Simulation summary

## NaCaInF6 in P3
DFT (r2SCAN) results
lowest optical phonon at the zone centre (negative if imaginary): 68.17 cm⁻¹
mean electronic relative permittivity: 2.373
long-wavelength refractive index (mean over directions): 1.540
birefringence (extraordinary less ordinary index): 0.031

## YHfPdCu in F-43m
SevenNet-0 (machine-learned potential) results
lowest optical phonon at the zone centre (negative if imaginary): 61.64 cm⁻¹

## MgZn$_5$CdO$_7$ in Cm
DFT (PBEsol) results
lowest optical phonon at the zone centre (negative if imaginary): 48.20 cm⁻¹

## K$_4$ZnSb$_2$ in R-3m, biaxially strained by -2% in the (10-10) plane
DFT (r2SCAN) results
lowest optical phonon at the zone centre (negative if imaginary): 22.03 cm⁻¹
mean electronic relative permittivity: 4.700
long-wavelength refractive index (mean over directions): 2.168

## TaNbGe in Fmmm
DFT (PBEsol) results
lowest optical phonon at the zone centre (negative if imaginary): 86.44 cm⁻¹

## A15 V$_3$As
DFT (r2SCAN) results
lowest optical phonon at the zone centre (negative if imaginary): 156.5 cm⁻¹

## Ba$_2$HgCu in R3m
DFT (PBEsol) results
lowest optical phonon at the zone centre (negative if imaginary): 47.82 cm⁻¹

## LaAuGa$_6$ in P4/mmm
HSE12s results
lowest optical phonon at the zone centre (negative if imaginary): 47.56 cm⁻¹

## ZnInAlS4 in I-4, +3% biaxial strain in the (100) plane
DFT (PBEsol) results
lowest optical phonon at the zone centre (negative if imaginary): 87.48 cm⁻¹
mean electronic relative permittivity: 5.766
long-wavelength refractive index (mean over directions): 2.401

## LiNbO3-type MgTiO$_3$ in R3c
DFT (r2SCAN) results
lowest optical phonon at the zone centre (negative if imaginary): 250.0 cm⁻¹
mean electronic relative permittivity: 4.691
long-wavelength refractive index (mean over directions): 2.166
birefringence (extraordinary less ordinary index): -0.113
lab value: MgTiO3 (geikielite (hexagonal), R-3): refractive index = 2.19 (mean index)

## ScTaO$_4$ in C2/c
PET-OMat-S+D3(BJ) (machine-learned potential) results
lowest optical phonon at the zone centre (negative if imaginary): 103.0 cm⁻¹

## RuNi$_2$Ag in R-3m, lattice parameters set to CoNi$_2$Ag values
DFT (r2SCAN) results
lowest optical phonon at the zone centre (negative if imaginary): 71.79 cm⁻¹

## TiFeCoSi in F-43m, lattice parameters set to CrFeCoSi values
BEEF-vdW results
lowest optical phonon at the zone centre (negative if imaginary): 269.5 cm⁻¹

## BaAlF$_6$ in Fm-3m
HSEsol results
lowest optical phonon at the zone centre (negative if imaginary): 17.58 cm⁻¹

## Al$_4$N$_3$P in P-43m
DFT (PBEsol) results
lowest optical phonon at the zone centre (negative if imaginary): 236.8 cm⁻¹
mean lattice thermal conductivity at 300 K: 63.82 W/(m K)
mean lattice thermal conductivity at 300 K with a single isotope of each element: 63.83 W/(m K)

## ordered Cd₀.₅Hg₀.₅S₀.₂₅Se₀.₂₅Te₀.₅ in No. 35
Stillinger-Weber (force field) results
lowest optical phonon at the zone centre (negative if imaginary): 55.35 cm⁻¹